Calculated properties

We ran DFT-r2SCAN on a C interstitial in Au (Fm-3m, cubic) (remark: not checked against measurements) and found that its formation energy above that of the most favorable C site is 0.00 eV.
When gaseous MnMe(CO)3⁻ (doublet, anion of: tricarbonyl(methyl)manganese) is calculated with ωB97M-V//ωB97X-D3(BJ), the ΔE_elec (quartet − doublet) is 0.24 eV.
When the reaction Hf* + F* + Hacac(g) → Hf(acac)* + HF(g) at a top Hf atom (originally bonded to already come out onto the surface, 6.3 Å from its site, and has 6 F) on F-covered monoclinic HfO2(-111), 18.3 F atoms/nm² (for a reconstructed variant of the surface, lateral cell area 1.31 nm²) is calculated with r2SCAN+rVV10 (remark: not checked against measurements; the surface has many rebuilt forms, and lower ones may exist; the surface is metastable, as it has a lower form), the ΔE_uptake of the ligand is -1.07 eV.
We ran DFT-r2SCAN on an O atom (bonded to 1 In, 2 Ga and 1 Zn at 1.85 to 2.35 Å) in amorphous phase of In-Ga-Zn-O with 2:2:1 cation stoichiometry (defect-free, melt-quenched sample 1) (remark: such values missed their lab check; a learned potential made the glass) and found that its nuclear quadrupole coupling constant C_Q of ¹⁷O is 2.43 MHz and its quadrupole asymmetry parameter η is 0.83.
When the Sn-N pair (Sn_Si–N_Si) in diamond cubic Si (charge 0, spin 1/2, about C3v symmetry, nucleus: Si with 1 N at 1.87 Å and 3 Si at 2.36 to 2.43 Å, 3.61 Å from the atom with the most spin, mean of 3 alike) is calculated with DD-PBE0 on HSE06 geometries (remark: the isotropic part lacks core polarization), the isotropic part of the ²⁹Si hyperfine tensor is 3.84 MHz and the anisotropic ²⁹Si hyperfine constant b (A∥ = a + 2b) is -1.97 MHz.
When the reaction Hf(MeCp)(NH2)* → Hf(MeCp)(NH)* + H* on Hf/N-terminated HfN(100) is calculated with optB88-vdW//rev-vdW-DF2 (remark: the same calculation in rev-vdW-DF2 missed its lab check; the program warned about an electronic state; the barrier may be too low, as DFT didn't follow the whole path), the activation barrier relative to the adsorbed reactant is 0.72 eV.
When an In atom (bonded to 6 O; 2.73 Å from the defect) at interstitial H (charge -1; as a hydroxyl; nearest metals Zn at 2.4 Å, In at 2.6 Å, In at 2.7 Å, In at 2.7 Å and In at 2.8 Å) in amorphous phase of In-Ga-Zn-O with 5:1:3 cation stoichiometry is calculated with DFT-r2SCAN (remark: such values missed their lab check, which had only other elements; a learned potential made the glass; it may ionize in a larger cell; metals trap two of the electrons, and in HSE06 such forms are almost never as stable as charge +1; the sign means little, as η is near 1), the ¹¹⁵In quadrupolar coupling constant C_Q is -176 MHz and the quadrupole asymmetry parameter η is 0.91.
When (Y, W)-codoped t-ZrO2 (P42/nmc) with dopants on 12.5% and 6.25% of cation sites, respectively (0 GPa, Zr26Y4W2O64 quasirandom supercell, single configuration) is calculated with DFT-PBEsol (remark: not checked against measurements; the tetragonal cell is distorted, and is tetragonal only on average), the average high-frequency dielectric constant ε∞ is 5.50.
We ran DFT-HSE06 on I_ad on free-standing ML 2H-WSe2 (remark: not checked against measurements) and found that its neutral-state formation energy with the I chemical potential set to elemental solid I is 0.79 eV.
We ran r2SCAN+rVV10 with spin–orbit coupling on Se on Ge's site in free-standing monolayer GeSe (puckered) (remark: such values missed their lab check) and found that its (2+/+) level relative to the valence band maximum is -0.60 eV, its (2+/+) level's depth below the conduction band minimum is 2.17 eV and its ε(+2/+1) vs. vacuum is -5.57 eV.
We ran RPBE on r2SCAN+rVV10 geometries on lone Mg atom on a substrate-free h-BN monolayer with a four-atom hole left by taking out one B and its three nearest neighbours (remark: the same calculation in r2SCAN+rVV10 missed its lab check) and found that its binding energy at the most stable site, relative to the free atom (positive = bound) is -0.05 eV, its energy at the penetration transition state, referenced to the free atom is 1.10 eV, its energy at the global minimum site vs. adatom on the pristine sheet is 0.00 eV and its energy difference between the penetration transition state and an adatom on the pristine sheet, positive if the transition state is higher is 1.04 eV.
When the reaction SiI2* → SiI* + I* on Ni/Si-terminated NiSi(111) is calculated with rev-vdW-DF2 (remark: the saddle has no imaginary mode on a rigid slab; the surface itself rearranges; the barrier may be too low, as DFT didn't follow the whole path), the r(I···Si) of the scissile bond in the transition structure is 3.82 Å, the Bader charge on the adsorbate in the transition state (net) is -0.32 e and the zero-point energy correction to the forward activation energy is 0.00 eV.